[HISS] hexagonal gallium mononitride, Mn on the Ga site next to a N-site vacancy (Mn_Ga–V_N), spin state with total moment 4 μB for defect charge +3 and 3 μB for defect charge +2 (remark: a lower electronic state was found; such values missed their lab check): classical (Franck-Condon) emission energy for radiative electron capture at charge +3 = 2.36 eV, vertical absorption energy for exciting a valence band electron to the defect at charge +3 = 1.70 eV